First-principles data

- bare a-Al2O3 surface, Cl atom (bonded to Al of the surface) of reacted ZrCl4 (split into Cl3Zr (on Al and O) and Cl (on Al)), 0.90 nm⁻² coverage: HSE06 ΔSCF on r²SCAN+rVV10 geometries (remark: its lab check passed, but had no case like this; one small patch, and a learned potential made the glass; other products may be lower) binding energy Eb of the chlorine 2p3/2 level with respect to the vacuum level of the surface without adsorbates (calibrated to one measured line) 204.23 eV
- hydroxylated m-HfO2(-111) slab with 2.3 singly coordinated and 2.3 bridge-bonded OH groups per nm² of surface, Cl atom (bonded to Ge, and to Hf of the surface) of intact adsorbed GeCl4, 0.76 nm⁻² coverage: HSE06 ΔSCF on r²SCAN+rVV10 geometries (remark: its lab check passed, but had no case like this; at best metastable, as a reacted form is lower) binding energy Eb of the chlorine 2p3/2 level with respect to the vacuum level of the surface without adsorbates (calibrated to one measured line) 203.79 eV
- bare Cu(111) surface, Cl atom (in a molecule with no bond to the surface; bonded to Si; one of 3 alike) of intact adsorbed Si(nPr)Cl3, 1.14 nm⁻² coverage: PBEsol ΔSCF on r²SCAN+rVV10 geometries (remark: its lab check passed, but had no case like this; at best metastable, as a reacted form is lower) BE(Cl 2p3/2) relative to the Fermi edge with single-line experimental calibration 200.10 eV
- hydroxylated m-ZrO2(-111) at a bridging OH coverage of 4.5 nm⁻², Cl atom (in Cl4Ta; bonded to Ta, and to Zr of the surface; accepting an H bond from O; Cl-Ta 2.47 Å, Cl-surface Zr 2.68 Å) of the adsorbed product of the step O-H* + TaCl5 → O-TaCl4* + HCl, 0.75 nm⁻² coverage: PBEsol ΔSCF on r²SCAN+rVV10 geometries (remark: its lab check passed, but had no case like this; the product may have lower forms) binding energy Eb of the chlorine 2p3/2 level with respect to the vacuum level of the surface without adsorbates (calibrated to one measured line) 203.69 eV
- β-Si3N4(0001) with 6.0 OH and 6.0 NH per nm², Cl atom (bonded to Al; accepting an H bond from N, accepting 2 H bonds from O) of intact adsorbed AlMe2Cl, coverage 0.67 per nm²: HSE06 ΔSCF on r²SCAN+rVV10 geometries (remark: its lab check passed, but had no case like this; the surface is metastable, as it has a lower form; a bond of the surface opens) binding energy Eb of the chlorine 2p3/2 level with respect to the vacuum level of the surface without adsorbates (calibrated to one measured line) 203.77 eV